Calculated properties

* TiN(001) on YOF(0001) (rhombohedral oxyfluoride structure): r²SCAN+rVV10 (remark: this method failed a lab check: a work of adhesion's change between two substrates) equilibrium wetting angle θeq 138 °
* Cr(110) in contact with Li2O(110): r²SCAN+rVV10 (remark: this method failed a lab check: a work of adhesion's change between two substrates) equilibrium wetting angle θeq 117 °
* Cr(110) in contact with CaTiO3(100): r²SCAN+rVV10 (remark: this method failed a lab check: a work of adhesion's change between two substrates) equilibrium wetting angle θeq 111 °
* Cr(110) in contact with rock salt-structured TaN(001): r²SCAN+rVV10 equilibrium wetting angle θeq 85.9 °, equilibrium interface separation deq 2.26 Å
* Pt(111) in contact with La2O3(0001): r²SCAN+rVV10 (remark: this method failed a lab check: a work of adhesion's change between two substrates) equilibrium wetting angle θeq 110 °